Calculated properties

compound; space group; case; theory; result
hexagonal La2O3; P-3m1; copper replacing lanthanum; r²SCAN; "QTAIM charge of the Cu atom with the defect in the +4 charge state 1.27 e; QTAIM charge of the Cu atom with the defect in the +3 charge state 1.26 e; QTAIM charge of the Cu atom with the defect in the +2 charge state 1.26 e; QTAIM charge of the Cu atom with the defect in the 0 charge state 1.23 e; QTAIM charge of the Cu atom with the defect in the -1 charge state 1.07 e; QTAIM charge of the Cu atom with the defect in the -2 charge state 0.58 e"
ordered AlSb0.5As0.5; P-4m2; copper replacing aluminum, atomically ordered alloy; r2SCAN+rVV10; QTAIM charge of the Cu atom with the defect in the -2 charge state 0.12 e